Calculated properties

r2SCAN+rVV10 run on initially bare Si(111), with adatoms and rest atoms (2×2), after adsorbing 2.6 Br per nm², 1.53 nm² cell (remark: from a provisional projection) finished: mean Br-Si ICOHP for added bromine bonded to 1 Si = -6.08 eV, mean Br-Si bond order (ICOBI) for added Br bonded to 1 Si = 0.89